Simulation summary

4H-SiC in P63mc, As on Si's site next to interstitial F, in its lowest form at each charge / r²SCAN (remark: the pair may not be bound; not checked against measurements) / relaxation volume in charge state +2 with the Fermi level at the valence band maximum 12.5 Å³ / Ω_rel for q = +2 with EF at the conduction-band minimum 13.2 Å³ / dE_f/dε_∥ ((001) biaxial strain, tension positive, charge state +2, EF = E_VBM) -191 meV/% / rate of change of the formation energy with uniaxial-stress tensile strain along [100], q = +2, Fermi energy at the valence band edge, lowest value over orientations -78 meV/% / maximum strain derivative of the defect formation energy over orientations, uniaxial tension along [100], charge state +2, Fermi level at the VBM -74 meV/%
GaN, cobalt interstitial, most favourable atomic arrangement for each defect charge / DD-r2SCAN (remark: not checked against measurements) / relaxation volume in charge state +2 with the Fermi level at the valence band maximum 11.2 Å³ / Ω_rel for q = +2 with EF at the conduction-band minimum 23.2 Å³ / dE_f/dε_∥ ((001) biaxial strain, tension positive, charge state +2, EF = E_VBM) -310 meV/% / slope of defect formation energy vs. tensile strain, uniaxial stress along [100], charge +2, Fermi level at the valence band edge -104 meV/%
W, tungsten vacancy, lowest-energy state along the hop path / PBEsol (remark: this method missed its lab check) / V_rel -5.5 Å³
cubic C in No. 227, complex formed by magnesium on a lattice site and boron on a lattice site, most favourable atomic arrangement for each defect charge / DD-r2SCAN / defect relaxation volume for q = 0 10.8 Å³ / lowest (most negative or least positive) strain derivative of the formation energy among defect orientations, (001) biaxial tension, q = 0 -614 meV/% / biaxial strain coefficient of the defect formation energy ((001) plane, tensile positive), highest value over all orientations, charge state 0 -542 meV/% / strain derivative of the defect formation energy for uniaxial stress along [110] (tensile strain positive), charge state 0, minimum over defect orientations -350 meV/% / dE_f/dε for uniaxial stress ∥ [110] (ε > 0 in tension, q = 0, max. over orientations) -258 meV/%
monoclinic HfO2 in No. 14, complex formed by a nitrogen interstitial and titanium substituting for hafnium, most favourable atomic arrangement for each defect charge / HSE06 (remark: not checked against measurements) / relaxation volume in charge state +2 with the Fermi level at the valence band maximum -0.8 Å³ / Ω_rel for q = +2 with EF at the conduction-band minimum -0.7 Å³
C54 TiSi2 in No. 70, yttrium substituting for titanium / r²SCAN (remark: not checked against measurements) / V_rel 16.2 Å³ / dE_f/dε for biaxial strain in the (001) plane, tension positive -225 meV/% / strain derivative of the defect formation energy under uniaxial tension along [100] -106 meV/%
GaAs, complex formed by an arsenic vacancy defect and phosphorus substituting for arsenic, lowest-energy state along the hop path / PBEsol (remark: the same calculation in r2SCAN missed its lab check) / relaxation volume in charge state -1 with the Fermi level at the valence band maximum -33.6 Å³ / Ω_rel for q = -1 with EF at the conduction-band minimum -50.7 Å³
GaP in F-43m, B on Ga's site at the intrinsic stacking fault on (111), charge 0 / r2SCAN (VASP) / relaxation volume at a bulk-like site far from the fault plane -20.6 Å³